First-principles data

crystal & symmetry & system & method & magnetic moment per atom [μB per atom] \\
\hline
ScTaFeCo(1 1 0) surface & P4mm & 8.7 Å thick layer & LDA & 0.00 \\
ordered Co2Si0.5Ge0.5 & Pmc2_1 & - & PBE & 0.22 \\
hexagonal BaVS3 & P63/mmc & - & r2SCAN & 0.20 \\
CdNiO2(11-20) surface & P3m1 & 9.8 Å thick layer & PBE & 0.50 \\
CsCuCl2Br & Cmcm & - & PBE & 0.00 \\
Eu4ClF7 & P-43m & - & PBEsol & 2.33 \\
La2NiS4 & I4/mmm & - & PBE & 0.14 \\
hexagonal MnFeP & - & - & LDA & 1.38 \\
Fe3Co2 & - & (0001) film, ~8 Å thick ({111} of the parent cubic lattice), outermost Co replaced by Ni & PBEsol & 2.09 \\
PtPdNi2 & Pmmm & - & PBEsol & 0.54 \\
Fe3CoPtNi & P3m1 & - & revPBE & 1.74 \\
NiO8ICl & R3 & sheet, 1 monolayer & rVV10 & 0.18 \\
vanadium(III) bromide & - & sheet & r2SCAN & 0.50 \\
La2MnGa6 & - & (111) film, ~10 Å thick, indexed on the ordered crystal's axes, outermost Ga replaced by Ge & PBE & 0.34 \\
MnP & - & (100) film, about 8 Å thick, with Te for the outermost P & PBEsol & 1.12 \\
CoFe(0 1 0) surface & P2_1/m & 12.0 Å thick layer & PBE & 2.27 \\